Computed values

compound & system & method & remark & result \\
\hline
amorphous InGaZnO4 & O atom (bonded to 2 In and 1 Ga; 3.77 Å from the defect) (the lower in coupling of 2 such) at interstitial H (charge +1; as a hydroxyl; nearest metals Ga at 2.3 Å, In at 2.7 Å, In at 2.8 Å, Ga at 2.8 Å and In at 3.0 Å) & LAK on r²SCAN geometries & such values missed their lab check; a learned potential made the glass & C_Q (e²qQ/h) of ¹⁷O 5.31 MHz \\
a-InGaZnO (In:Ga:Zn = 1:1:2) & O atom (bonded to 1 In, 1 Ga and 2 Zn; 4.00 Å from the defect) at an O vacancy (charge +2; the missing O was bonded to 2 In and 2 Zn; nearest metals Zn at 2.1 Å, In at 2.1 Å, In at 2.5 Å, Zn at 2.7 Å and Zn at 3.3 Å) & DFT-r2SCAN & such values missed their lab check; a learned potential made the glass & C_Q (e²qQ/h) of ¹⁷O 3.27 MHz; η (EFG) 0.32 \\
a-InGaZnO (In:Ga:Zn = 1:1:4) & O atom (bonded to 1 In and 3 Zn; 3.06 Å from the defect) at an O vacancy holding one H (charge +1; as H on metal; the missing O was bonded to 4 Zn; nearest metals Zn at 2.0 Å, Zn at 2.0 Å, Zn at 2.0 Å, Zn at 3.0 Å and Zn at 3.4 Å) & LAK on r²SCAN geometries & such values missed their lab check; a learned potential made the glass & C_Q (e²qQ/h) of ¹⁷O 4.36 MHz \\
a-InGaZnO (In:Ga:Zn = 1:2:1) & O atom (bonded to 1 Ga and 2 Zn; 3.32 Å from the defect) at interstitial H (charge -1; as H on metal; nearest metals Ga at 1.7 Å, In at 2.1 Å, In at 2.4 Å, Zn at 2.8 Å and In at 3.0 Å) & LAK on r²SCAN geometries & such values missed their lab check; a learned potential made the glass; usually not the lowest form at this charge; includes a lasting rearrangement of the glass & C_Q (e²qQ/h) of ¹⁷O 4.88 MHz \\
a-InGaZnO (In:Ga:Zn = 3:1:2) & O atom (neighbours Ga at 1.81 Å (which has 4 O), In at 2.08 Å (6 O), In at 2.24 Å (5 O); 3.18 Å from the defect) at interstitial H (charge -1; as H on metal; nearest metals In at 1.7 Å, In at 3.1 Å, In at 3.3 Å, Ga at 3.6 Å and Zn at 3.7 Å) & LAK on r²SCAN geometries & such values missed their lab check; a learned potential made the glass; usually not the lowest form at this charge & C_Q (e²qQ/h) of ¹⁷O 3.21 MHz; η (EFG) 0.48 \\
amorphous Ga2O3 & O atom (bonded to 3 Ga; 2.34 Å from the defect) at an O vacancy (charge +2; the missing O was bonded to 3 Ga; nearest metals Ga at 2.6 Å, Ga at 2.8 Å, Ga at 2.8 Å, Ga at 3.0 Å and Ga at 3.2 Å) & DFT-r2SCAN & such values missed their lab check; a learned potential made the glass & C_Q (e²qQ/h) of ¹⁷O 6.12 MHz; η (EFG) 0.32 \\
a-InGaZnO (In:Ga:Zn = 10:1:1) & O atom (bonded to 3 In and 1 Zn; 3.96 Å from the defect) at interstitial H (charge +1; as a hydroxyl; nearest metals In at 2.5 Å, In at 2.6 Å, In at 2.6 Å, In at 2.9 Å and In at 3.1 Å) & HSE06 on r²SCAN geometries & such values missed their lab check; a learned potential made the glass & C_Q (e²qQ/h) of ¹⁷O -1.35 MHz \\
a-InGaZnO (In:Ga:Zn = 4:2:3) & O atom (bonded to 2 In, 1 Ga and 1 Zn; to 2 In and 1 Ga without the defect; 3.46 Å from the defect) at an O vacancy holding one H (charge -1; as H on metal; the missing O was bonded to 2 In and 2 Zn; nearest metals In at 2.1 Å, Zn at 2.2 Å, Zn at 2.3 Å, In at 2.4 Å and In at 2.8 Å) & HSE06 on r²SCAN geometries & such values missed their lab check; a learned potential made the glass; it may ionize in a larger cell; metals trap two of the electrons, and in HSE06 such forms are almost never as stable as charge +1 & C_Q (e²qQ/h) of ¹⁷O -2.61 MHz \\
amorphous gallium zinc oxide with an atomic Ga:Zn ratio of 1:5 & O atom (bonded to 1 Ga and 2 Zn; 2.72 Å from the defect) at an O vacancy (charge +2; the missing O was bonded to 1 Ga and 2 Zn; nearest metals Zn at 2.0 Å, Ga at 2.0 Å, Zn at 2.5 Å, Zn at 3.2 Å and Ga at 3.2 Å) & DFT-r2SCAN & such values missed their lab check; a learned potential made the glass & C_Q (e²qQ/h) of ¹⁷O 4.36 MHz; η (EFG) 0.84 \\
a-InGaZnO (In:Ga:Zn = 4:1:1) & O atom (bonded to 2 In and 1 Ga; to 3 In and 1 Ga without the defect; 3.33 Å from the defect) at interstitial H (charge +1; as a hydroxyl; nearest metals Zn at 2.2 Å, Zn at 2.3 Å, In at 2.7 Å, In at 2.7 Å and In at 2.8 Å) & DFT-r2SCAN & such values missed their lab check; a learned potential made the glass; includes a lasting rearrangement of the glass & C_Q (e²qQ/h) of ¹⁷O -3.60 MHz; η (EFG) 0.45 \\
amorphous indium zinc oxide with an atomic In:Zn ratio of 1:2 & O atom (neighbours Zn at 2.01 Å (which has 4 O), Zn at 2.03 Å (5 O), In at 2.05 Å (4 O), In at 2.25 Å (4 O); 2.44 Å from the defect) at an O vacancy (charge 0; the missing O was bonded to 4 In; nearest metals In at 1.7 Å, In at 1.8 Å, In at 2.5 Å, Zn at 2.9 Å and In at 2.9 Å) & LAK on r²SCAN geometries & such values missed their lab check; a learned potential made the glass; includes a lasting rearrangement of the glass & C_Q (e²qQ/h) of ¹⁷O 3.41 MHz; η (EFG) 0.28 \\
amorphous indium gallium oxide with an atomic In:Ga ratio of 3:1 & O atom (neighbours In at 2.09 Å (which has 6 O), In at 2.09 Å (6 O), In at 2.19 Å (6 O); 2.58 Å from the defect) at interstitial H (charge -1; as H on metal; nearest metals Ga at 1.5 Å, In at 2.3 Å, In at 2.5 Å, In at 3.3 Å and Ga at 3.4 Å) & HSE06 on r²SCAN geometries & such values missed their lab check; a learned potential made the glass; usually not the lowest form at this charge; includes a lasting rearrangement of the glass & C_Q (e²qQ/h) of ¹⁷O 4.01 MHz; η (EFG) 0.15 \\